{"compound": "AlMo3", "space_group": "Pm-3n", "system": "gold-on-aluminum substitution, Δμ_i ≤ 0 and vacancy E_f ≥ 0 as the only bounds on the rich limits, no limits from other compounds", "method": "PBEsol on r2SCAN geometries", "remark": "not checked against measurements", "dissolution energy of Au from bulk Au (Mo-rich) [eV]": 0.55, "dissolution energy of Au from bulk Au (Al-rich) [eV]": 1.50}